Calculated properties

r2SCAN+rVV10 predicts that MgY2Te4 (P-1, triclinic) (spin-restricted) has a volume of 32.4 Å³ per atom.

DFT-r2SCAN gives a (112)-oriented HfScY2La3BaO12 surface (P1, triclinic) a γ_surf of 1.17 J/m^2.